First-principles data

CCSD(T)//ωB97X-D3(BJ) run on TaF3 + OH dissociation channel of the isolated TaF3(OH) molecule (remark: not checked against measurements) finished: bond dissociation energy at 0 K = 4.64 eV
CCSD(T)//ωB97X-D3(BJ) run on Ir(NH2)2 + NH2 dissociation channel of the isolated Ir(NH2)3 molecule (remark: not checked against measurements; includes a large, rough spin-orbit shift) finished: bond dissociation energy at 0 K = 3.35 eV
r2SCAN-D4//ωB97X-D3(BJ) run on cleavage of the SOBr–Br bond in gas-phase SOBr2 (remark: not checked against measurements) finished: bond dissociation energy at 0 K = 1.73 eV
CCSD(T)//ωB97X-D3(BJ) run on the gas-phase dissociation SnH3Br → SnH2Br + H (remark: not checked against measurements) finished: bond dissociation energy at 0 K = 3.14 eV
r2SCAN-D4//ωB97X-D3(BJ) run on the gas-phase dissociation Co(allyl)(CO) → Co(allyl) + CO (remark: not checked against measurements) finished: bond dissociation energy at 0 K = 2.47 eV
ωB97M-V//ωB97X-D3(BJ) run on gas-phase dissociation ZnCl2(py) → ZnCl(py) + Cl, py: pyridine (remark: not checked against measurements) finished: bond dissociation energy at 0 K = 4.78 eV
CCSD(T)//ωB97X-D3(BJ) run on dissociation of gaseous HfH into Hf and H atoms (remark: not checked against measurements; an atom's spin-orbit lowering may be too small) finished: bond dissociation energy at 0 K = 2.80 eV
ωB97M-V//ωB97X-D3(BJ) run on gas-phase dissociation ZnCl(OtBu) → Zn(OtBu) + Cl (remark: not checked against measurements) finished: bond dissociation energy at 0 K = 4.53 eV
ωB97M-V//ωB97X-D3(BJ) run on the gas-phase dissociation GaMeBr → GaMe + Br (remark: not checked against measurements) finished: bond dissociation energy at 0 K = 2.25 eV
PBE0-D3(BJ)//ωB97X-D3(BJ) run on gas-phase dissociation MoCl(OMe) → MoCl + OCH3 (remark: not checked against measurements) finished: bond dissociation energy at 0 K = 3.41 eV
B2GP-PLYP-D3(BJ)//ωB97X-D3(BJ) run on gas-phase dissociation GeCl3(OEt) → GeCl3 + OEt (remark: not checked against measurements; a structure keeps a stray imaginary mode) finished: bond dissociation energy at 0 K = 3.73 eV
ωB97M-V//ωB97X-D3(BJ) run on gas-phase dissociation As(iPr)Cl2 → As(iPr)Cl + Cl (remark: not checked against measurements) finished: bond dissociation energy at 0 K = 3.34 eV
ωB97M-V//ωB97X-D3(BJ) run on the gas-phase dissociation TaF5(PMe3) → TaF5 + PMe3 (remark: not checked against measurements) finished: bond dissociation energy at 0 K = 1.26 eV
B2GP-PLYP-D3(BJ)//ωB97X-D3(BJ) run on cleavage of the MoH–H bond in gas-phase MoH2 (remark: not checked against measurements) finished: bond dissociation energy at 0 K = 2.35 eV
CCSD(T)//ωB97X-D3(BJ) run on gas-phase dissociation PH2(vinyl) → PH(vinyl) + H (remark: not checked against measurements) finished: bond dissociation energy at 0 K = 3.24 eV
ωB97M-V//ωB97X-D3(BJ) run on gas-phase dissociation Mn(iPr-amd) → Mn + iPr-amd, iPr-amd: N,N'-diisopropylacetamidinato (remark: not checked against measurements) finished: bond dissociation energy at 0 K = 2.55 eV
r2SCAN-D4//ωB97X-D3(BJ) run on gas-phase dissociation GaH(OiPr) → GaH + OiPr (remark: not checked against measurements) finished: bond dissociation energy at 0 K = 2.49 eV
CCSD(T)//ωB97X-D3(BJ) run on the gas-phase dissociation AlH(NMe2)2 → Al(NMe2)2 + H (remark: not checked against measurements) finished: bond dissociation energy at 0 K = 3.71 eV
PBE0-D3(BJ)//ωB97X-D3(BJ) run on gas-phase dissociation B(OiPr)3 → B(OiPr)2 + OiPr (remark: not checked against measurements) finished: bond dissociation energy at 0 K = 5.58 eV
PBE0-D3(BJ)//ωB97X-D3(BJ) run on gas-phase dissociation BH2(tBu) → BH2 + tBu (remark: not checked against measurements) finished: bond dissociation energy at 0 K = 3.88 eV
PBE0-D3(BJ)//ωB97X-D3(BJ) run on gas-phase dissociation BMe(NEt2) → B(NEt2) + CH3 (remark: not checked against measurements) finished: bond dissociation energy at 0 K = 3.14 eV
CCSD(T)//ωB97X-D3(BJ) run on the gas-phase dissociation S(NH2)2 → H2NS + NH2 (remark: not checked against measurements) finished: bond dissociation energy at 0 K = 2.50 eV
PBE0-D3(BJ)//ωB97X-D3(BJ) run on cleavage of the TiHCl–H bond in gas-phase TiH2Cl (remark: not checked against measurements) finished: bond dissociation energy at 0 K = 2.40 eV
PBE0-D3(BJ)//ωB97X-D3(BJ) run on gas-phase dissociation AlMe(iBu) → AlMe + iBu (remark: not checked against measurements) finished: bond dissociation energy at 0 K = 1.80 eV
B2GP-PLYP-D3(BJ)//ωB97X-D3(BJ) run on the gas-phase dissociation i-C3F7OCH3 → (CF3)2CFOCH2 + H, parent molecule: heptafluoroisopropyl methyl ether (remark: not checked against measurements) finished: bond dissociation energy at 0 K = 4.16 eV
ωB97M-V//ωB97X-D3(BJ) run on gas-phase dissociation SiH2(SiMe3) → SiH(SiMe3) + H (remark: not checked against measurements) finished: bond dissociation energy at 0 K = 3.02 eV
r2SCAN-D4//ωB97X-D3(BJ) run on the gas-phase dissociation GeMe3(vinyl) → GeMe2(vinyl) + CH3 (remark: not checked against measurements) finished: bond dissociation energy at 0 K = 3.08 eV
B2GP-PLYP-D3(BJ)//ωB97X-D3(BJ) run on cleavage of the InO–Br bond in gas-phase InOBr (remark: not checked against measurements) finished: bond dissociation energy at 0 K = 2.86 eV
ωB97M-V//ωB97X-D3(BJ) run on WCl2 + NH2 dissociation channel of the isolated WCl2(NH2) molecule (remark: not checked against measurements; a ground state's spin is unsure) finished: bond dissociation energy at 0 K = 4.29 eV
B2GP-PLYP-D3(BJ)//ωB97X-D3(BJ) run on gas-phase dissociation MoOCl(OtBu) → MoCl(OtBu) + O (remark: not checked against measurements) finished: bond dissociation energy at 0 K = 6.96 eV
r2SCAN-D4//ωB97X-D3(BJ) run on the gas-phase dissociation SiFClBr2 → SiClBr2 + F (remark: not checked against measurements) finished: bond dissociation energy at 0 K = 6.29 eV
r2SCAN-D4//ωB97X-D3(BJ) run on gas-phase dissociation SiMe3I → SiMe2I + CH3 (remark: not checked against measurements) finished: bond dissociation energy at 0 K = 3.55 eV